Relaxed structures from a DFT study of the reaction Cu* + HfCl4(g) → [1 Hf in Cu's place, with 3 Cl adsorbed]* + CuCl(g) at a top Cu atom (originally bonded to 1 O) on bare Cu2O(111)

They can include metastable forms and reference structures, such as a clean host or a free molecule. Learned potentials proposed many of the starting structures, and made any amorphous part.

A slab (Cl3Cu63HfO32), relaxed in r2SCAN+rVV10 with the first 48 atoms held:
99
Lattice="11.9648 0 0 -5.9824 10.3618 0 0 0 27.5" pbc="T T F"
O 3.5 1.739 6
O 9.482 1.739 6
O 0.509 6.92 6
O 6.491 6.92 6
Cu -1.04 2.603 6.627
Cu 4.942 2.603 6.627
Cu -4.031 7.784 6.627
Cu 1.951 7.784 6.627
Cu 3.378 0.077 6.687
Cu 9.361 0.077 6.687
Cu 2.124 2.662 6.716
Cu 8.107 2.662 6.716
Cu 0.387 5.258 6.687
Cu 6.369 5.258 6.687
Cu -0.867 7.843 6.716
Cu 5.116 7.843 6.716
O 0.505 3.472 7.111
O 6.487 3.472 7.111
O -2.486 8.653 7.111
O 3.496 8.653 7.111
Cu -2.011 4.684 7.224
Cu 3.971 4.684 7.224
Cu -5.002 9.865 7.224
Cu 0.98 9.865 7.224
O -0.15 0.395 8.472
O 5.833 0.395 8.472
O -3.141 5.576 8.472
O 2.841 5.576 8.472
Cu 0.05 3.676 8.914
Cu 6.032 3.676 8.914
Cu -2.941 8.857 8.914
Cu 3.041 8.857 8.914
Cu 1.334 1.229 9.211
Cu 4.325 1.218 9.158
Cu 7.316 1.229 9.211
Cu 10.307 1.218 9.158
Cu -1.658 6.41 9.211
Cu 1.334 6.399 9.158
Cu 4.325 6.41 9.211
Cu 7.316 6.399 9.158
Cu 2.772 3.872 9.252
Cu 8.754 3.872 9.252
Cu -0.219 9.053 9.252
Cu 5.763 9.053 9.252
O 2.842 2.11 9.836
O 8.824 2.11 9.836
O -0.149 7.291 9.836
O 5.833 7.291 9.836
O -0.258 3.705 10.728
O 5.707 4.068 10.676
O 2.557 8.829 10.733
O -3.149 9.144 10.742
Cu 6.102 2.32 11.226
Cu 1.209 4.671 11.312
Cu -0.279 1.945 11.358
Cu -1.681 4.667 11.428
Cu 4.16 4.822 11.387
Cu 7.251 4.808 11.411
Cu -3.165 7.412 11.377
Cu 4.087 9.695 11.373
Cu -4.729 9.849 11.415
Cu -1.677 10.113 11.363
Cu 1.245 9.953 11.525
Cu 2.638 7.125 11.6
Cu 2.595 1.931 11.651
Cu 8.796 2.107 11.677
Cu -0.277 7.165 11.667
Cu 5.661 7.172 11.669
O 11.608 0.196 11.984
O -3.145 5.666 11.963
O 5.769 0.686 12.182
O 2.614 5.333 12.36
Cu 5.12 2.083 13.38
O 2.504 1.939 13.477
O 8.878 2.143 13.506
O -0.44 7.033 13.514
O 5.618 7.071 13.506
Cu -1.384 2.908 13.551
Cu 7.306 3.317 13.553
Cu -0.7 9.863 13.635
Cu 8.751 0.31 13.692
Cu 4.065 8.067 13.708
Cu -0.263 5.233 13.761
Cu 5.463 5.198 13.762
Cu 8.354 5.542 13.752
Cu 7.17 8.019 13.843
Cu 1.066 8.082 13.78
Cu 5.57 10.292 13.846
Cu 2.71 0.161 13.874
Hf 2.529 3.929 13.87
O 0.388 3.533 13.991
Cu -1.96 7.922 13.996
O 4.493 3.645 14.129
O 2.568 8.954 14.211
O -3.362 8.857 14.562
Cu 0.284 1.991 15.055
Cl 7.567 4.685 15.522
Cl 2.313 5.31 15.806
Cl 11.813 0.141 15.996

A slab (Cl3Cu63HfO32), relaxed in r2SCAN+rVV10 with the first 48 atoms held:
99
Lattice="11.9648 0 0 -5.9824 10.3618 0 0 0 27.5" pbc="T T F"
O 3.5 1.739 6
O 9.482 1.739 6
O 0.509 6.92 6
O 6.491 6.92 6
Cu -1.04 2.603 6.627
Cu 4.942 2.603 6.627
Cu -4.031 7.784 6.627
Cu 1.951 7.784 6.627
Cu 3.378 0.077 6.687
Cu 9.361 0.077 6.687
Cu 2.124 2.662 6.716
Cu 8.107 2.662 6.716
Cu 0.387 5.258 6.687
Cu 6.369 5.258 6.687
Cu -0.867 7.843 6.716
Cu 5.116 7.843 6.716
O 0.505 3.472 7.111
O 6.487 3.472 7.111
O -2.486 8.653 7.111
O 3.496 8.653 7.111
Cu -2.011 4.684 7.224
Cu 3.971 4.684 7.224
Cu -5.002 9.865 7.224
Cu 0.98 9.865 7.224
O -0.15 0.395 8.472
O 5.833 0.395 8.472
O -3.141 5.576 8.472
O 2.841 5.576 8.472
Cu 0.05 3.676 8.914
Cu 6.032 3.676 8.914
Cu -2.941 8.857 8.914
Cu 3.041 8.857 8.914
Cu 1.334 1.229 9.211
Cu 4.325 1.218 9.158
Cu 7.316 1.229 9.211
Cu 10.307 1.218 9.158
Cu -1.658 6.41 9.211
Cu 1.334 6.399 9.158
Cu 4.325 6.41 9.211
Cu 7.316 6.399 9.158
Cu 2.772 3.872 9.252
Cu 8.754 3.872 9.252
Cu -0.219 9.053 9.252
Cu 5.763 9.053 9.252
O 2.842 2.11 9.836
O 8.824 2.11 9.836
O -0.149 7.291 9.836
O 5.833 7.291 9.836
O -0.273 3.711 10.724
O 5.725 4.043 10.681
O 2.52 8.838 10.719
O -3.125 9.142 10.743
Cu -0.289 1.946 11.338
Cu 6.151 2.309 11.258
Cu 1.202 4.682 11.286
Cu 4.063 9.688 11.332
Cu -1.691 4.675 11.43
Cu 4.182 4.808 11.372
Cu 7.258 4.8 11.417
Cu -3.162 7.41 11.375
Cu -4.714 9.842 11.38
Cu -1.672 10.129 11.378
Cu 1.227 9.958 11.532
Cu 2.628 7.137 11.567
Cu 2.554 1.927 11.659
Cu 8.848 2.113 11.682
Cu -0.309 7.181 11.664
Cu 5.639 7.152 11.668
O 11.604 0.172 11.893
O -3.153 5.671 11.977
O 5.773 0.686 12.219
O 2.631 5.354 12.307
Cu 5.12 2.079 13.396
O 2.424 1.96 13.508
O 8.969 2.14 13.515
Cu 7.359 3.276 13.539
O 5.562 7.03 13.504
O -0.499 7.064 13.509
Cu -1.279 2.865 13.624
Cu 8.761 0.312 13.687
Cu -0.267 5.264 13.698
Cu 4.009 8.032 13.702
Cu -0.747 9.868 13.664
Cu 5.411 10.206 13.74
Cu 5.485 5.138 13.762
Cu 8.303 5.548 13.756
Cu 7.101 7.997 13.845
Cu 1.019 8.091 13.778
Cu 2.696 0.159 13.869
O 0.437 3.593 13.946
Hf 2.513 4.019 13.855
Cu -2.027 7.932 13.994
O 4.448 3.613 14.139
O 2.527 8.957 14.191
Cu 0.717 1.675 14.641
O -3.437 8.854 14.552
Cl 7.531 4.641 15.509
Cl 2.34 5.553 15.674
Cl 11.635 0.218 15.864

A slab (Cl3Cu63HfO32), relaxed in r2SCAN+rVV10 with the first 48 atoms held:
99
Lattice="11.9648 0 0 -5.9824 10.3618 0 0 0 27.5" pbc="T T F"
O 3.5 1.739 6
O 9.482 1.739 6
O 0.509 6.92 6
O 6.491 6.92 6
Cu -1.04 2.603 6.627
Cu 4.942 2.603 6.627
Cu -4.031 7.784 6.627
Cu 1.951 7.784 6.627
Cu 3.378 0.077 6.687
Cu 9.361 0.077 6.687
Cu 2.124 2.662 6.716
Cu 8.107 2.662 6.716
Cu 0.387 5.258 6.687
Cu 6.369 5.258 6.687
Cu -0.867 7.843 6.716
Cu 5.116 7.843 6.716
O 0.505 3.472 7.111
O 6.487 3.472 7.111
O -2.486 8.653 7.111
O 3.496 8.653 7.111
Cu -2.011 4.684 7.224
Cu 3.971 4.684 7.224
Cu -5.002 9.865 7.224
Cu 0.98 9.865 7.224
O -0.15 0.395 8.472
O 5.833 0.395 8.472
O -3.141 5.576 8.472
O 2.841 5.576 8.472
Cu 0.05 3.676 8.914
Cu 6.032 3.676 8.914
Cu -2.941 8.857 8.914
Cu 3.041 8.857 8.914
Cu 1.334 1.229 9.211
Cu 4.325 1.218 9.158
Cu 7.316 1.229 9.211
Cu 10.307 1.218 9.158
Cu -1.658 6.41 9.211
Cu 1.334 6.399 9.158
Cu 4.325 6.41 9.211
Cu 7.316 6.399 9.158
Cu 2.772 3.872 9.252
Cu 8.754 3.872 9.252
Cu -0.219 9.053 9.252
Cu 5.763 9.053 9.252
O 2.842 2.11 9.836
O 8.824 2.11 9.836
O -0.149 7.291 9.836
O 5.833 7.291 9.836
O 5.586 4.04 10.668
O -3.168 8.924 10.747
O 2.779 9.013 10.739
O -0.236 3.705 10.756
Cu 1.25 4.663 11.296
Cu 7.168 4.759 11.334
Cu -1.686 9.908 11.275
Cu 1.3 9.987 11.32
Cu -0.128 1.991 11.447
Cu 5.609 2.33 11.393
Cu -1.718 4.596 11.382
Cu -3.193 7.202 11.412
Cu 4.308 9.821 11.407
Cu 4.099 4.793 11.469
Cu 2.798 7.297 11.463
Cu -4.64 9.768 11.473
Cu 2.877 1.792 11.65
Cu 8.488 2.223 11.666
Cu 0.048 7.1 11.665
Cu 5.881 7.264 11.674
O 5.749 0.558 11.855
O 8.747 5.452 12.017
O 11.804 0.263 12.119
O 2.586 5.589 12.221
Cu 6.551 3.554 13.441
Cu -0.23 9.821 13.413
O 3.043 1.486 13.464
O 8.017 2.319 13.466
O 0.426 6.839 13.482
O 5.947 7.221 13.519
Cu 8.238 0.459 13.644
Cu 4.09 3.104 13.617
Cu 1.481 2.481 13.742
Cu 4.417 8.279 13.708
Cu -4.3 7.821 13.816
Cu 1.615 8.255 13.777
Cu -2.722 10.063 13.837
Cu 11.494 0.745 13.865
Cu 8.72 5.259 13.852
Cu 5.128 5.613 13.936
Cu -1.163 7.657 13.961
Hf 1.913 5.439 14.231
O 3.014 9.286 14.23
O 0.596 4.018 14.285
Cu 9.576 2.325 14.526
O -2.717 8.382 14.483
O 3.733 4.652 14.596
Cu -1.081 4.409 14.942
Cl 11.104 1.464 15.824
Cl 9.048 4.931 15.931
Cl 1.753 6.558 16.332

A slab (Cl3Cu63HfO32), relaxed in r2SCAN+rVV10 with the first 48 atoms held:
99
Lattice="11.9648 0 0 -5.9824 10.3618 0 0 0 27.5" pbc="T T F"
O 3.5 1.739 6
O 9.482 1.739 6
O 0.509 6.92 6
O 6.491 6.92 6
Cu -1.04 2.603 6.627
Cu 4.942 2.603 6.627
Cu -4.031 7.784 6.627
Cu 1.951 7.784 6.627
Cu 3.378 0.077 6.687
Cu 9.361 0.077 6.687
Cu 2.124 2.662 6.716
Cu 8.107 2.662 6.716
Cu 0.387 5.258 6.687
Cu 6.369 5.258 6.687
Cu -0.867 7.843 6.716
Cu 5.116 7.843 6.716
O 0.505 3.472 7.111
O 6.487 3.472 7.111
O -2.486 8.653 7.111
O 3.496 8.653 7.111
Cu -2.011 4.684 7.224
Cu 3.971 4.684 7.224
Cu -5.002 9.865 7.224
Cu 0.98 9.865 7.224
O -0.15 0.395 8.472
O 5.833 0.395 8.472
O -3.141 5.576 8.472
O 2.841 5.576 8.472
Cu 0.05 3.676 8.914
Cu 6.032 3.676 8.914
Cu -2.941 8.857 8.914
Cu 3.041 8.857 8.914
Cu 1.334 1.229 9.211
Cu 4.325 1.218 9.158
Cu 7.316 1.229 9.211
Cu 10.307 1.218 9.158
Cu -1.658 6.41 9.211
Cu 1.334 6.399 9.158
Cu 4.325 6.41 9.211
Cu 7.316 6.399 9.158
Cu 2.772 3.872 9.252
Cu 8.754 3.872 9.252
Cu -0.219 9.053 9.252
Cu 5.763 9.053 9.252
O 2.842 2.11 9.836
O 8.824 2.11 9.836
O -0.149 7.291 9.836
O 5.833 7.291 9.836
O 5.653 4.031 10.664
O 2.721 8.826 10.746
O -3.257 9.049 10.737
O -0.196 3.827 10.755
Cu 5.866 2.247 11.111
Cu -1.749 9.948 11.315
Cu 1.321 9.903 11.328
Cu 1.305 4.698 11.405
Cu 7.175 4.78 11.395
Cu 4.166 4.873 11.352
Cu -3.212 7.328 11.423
Cu 4.197 9.752 11.396
Cu -0.306 2.127 11.472
Cu -1.69 4.633 11.495
Cu -4.738 9.903 11.471
Cu 2.736 7.167 11.639
Cu 2.69 2.065 11.684
Cu 8.55 2.081 11.662
Cu -0.14 7.08 11.679
Cu 5.8 7.321 11.676
O 5.766 0.522 11.845
O 11.637 0.364 12.016
O 8.74 5.557 11.974
O 2.721 5.422 12.416
Cu 4.773 1.701 13.203
O 2.811 2.131 13.547
O 8.332 2.122 13.498
Cu 10.094 2.952 13.497
O -0.173 6.848 13.513
O 5.834 7.329 13.521
Cu -0.071 9.842 13.483
Cu 6.737 3.041 13.648
Cu 5.694 5.483 13.651
Cu 4.215 8.216 13.747
Cu 2.867 0.295 13.819
Cu 8.396 0.287 13.768
Cu 11.225 0.52 13.812
Cu -3.053 5.311 13.781
Cu -1.588 7.984 13.83
Cu -4.512 8.158 13.752
O 5.049 3.754 13.9
Cu 1.273 7.929 13.872
Hf 2.958 4.158 13.988
Cu -0.626 4.965 14.106
O 2.675 8.955 14.335
O 1.044 4.07 14.385
O -3.014 8.946 14.353
Cu 0.091 2.629 14.943
Cl -2.392 5.076 15.751
Cl 3.409 5.684 15.782
Cl 11.167 0.939 15.905

A slab (Cl3Cu63HfO32), relaxed in r2SCAN+rVV10 with the first 48 atoms held:
99
Lattice="11.9648 0 0 -5.9824 10.3618 0 0 0 27.5" pbc="T T F"
O 3.5 1.739 6
O 9.482 1.739 6
O 0.509 6.92 6
O 6.491 6.92 6
Cu -1.04 2.603 6.627
Cu 4.942 2.603 6.627
Cu -4.031 7.784 6.627
Cu 1.951 7.784 6.627
Cu 3.378 0.077 6.687
Cu 9.361 0.077 6.687
Cu 2.124 2.662 6.716
Cu 8.107 2.662 6.716
Cu 0.387 5.258 6.687
Cu 6.369 5.258 6.687
Cu -0.867 7.843 6.716
Cu 5.116 7.843 6.716
O 0.505 3.472 7.111
O 6.487 3.472 7.111
O -2.486 8.653 7.111
O 3.496 8.653 7.111
Cu -2.011 4.684 7.224
Cu 3.971 4.684 7.224
Cu -5.002 9.865 7.224
Cu 0.98 9.865 7.224
O -0.15 0.395 8.472
O 5.833 0.395 8.472
O -3.141 5.576 8.472
O 2.841 5.576 8.472
Cu 0.05 3.676 8.914
Cu 6.032 3.676 8.914
Cu -2.941 8.857 8.914
Cu 3.041 8.857 8.914
Cu 1.334 1.229 9.211
Cu 4.325 1.218 9.158
Cu 7.316 1.229 9.211
Cu 10.307 1.218 9.158
Cu -1.658 6.41 9.211
Cu 1.334 6.399 9.158
Cu 4.325 6.41 9.211
Cu 7.316 6.399 9.158
Cu 2.772 3.872 9.252
Cu 8.754 3.872 9.252
Cu -0.219 9.053 9.252
Cu 5.763 9.053 9.252
O 2.842 2.11 9.836
O 8.824 2.11 9.836
O -0.149 7.291 9.836
O 5.833 7.291 9.836
O 5.653 4.025 10.665
O 2.72 8.83 10.746
O -3.26 9.049 10.736
O -0.19 3.831 10.757
Cu 5.864 2.24 11.113
Cu -1.751 9.945 11.316
Cu 1.318 9.905 11.329
Cu 1.315 4.702 11.401
Cu 7.175 4.777 11.391
Cu 4.169 4.873 11.351
Cu -3.213 7.327 11.42
Cu 4.196 9.756 11.395
Cu -0.302 2.13 11.473
Cu -1.688 4.634 11.488
Cu -4.739 9.904 11.47
Cu 2.737 7.172 11.638
Cu 2.691 2.069 11.684
Cu 8.551 2.082 11.662
Cu -0.136 7.078 11.68
Cu 5.801 7.322 11.676
O 5.761 0.518 11.851
O 11.637 0.367 12.016
O 8.741 5.555 11.966
O 2.728 5.429 12.415
Cu 4.776 1.707 13.211
O 2.808 2.136 13.548
O 8.338 2.128 13.499
Cu 10.096 2.965 13.492
O -0.165 6.852 13.514
O 5.838 7.33 13.521
Cu -0.056 9.854 13.495
Cu 6.741 3.045 13.649
Cu 5.701 5.483 13.652
Cu -4.507 8.159 13.747
Cu 4.221 8.219 13.748
Cu 2.868 0.299 13.815
Cu 8.403 0.292 13.771
Cu 11.227 0.523 13.812
Cu -3.063 5.321 13.776
Cu -1.579 7.99 13.824
O 5.052 3.756 13.899
Cu 1.278 7.934 13.875
Hf 2.96 4.162 13.985
Cu -0.635 4.976 14.161
O -3.009 8.95 14.343
O 2.681 8.959 14.338
O 1.043 4.081 14.37
Cu 0.096 2.635 14.933
Cl -2.395 5.123 15.75
Cl 3.406 5.682 15.785
Cl 11.175 0.949 15.904
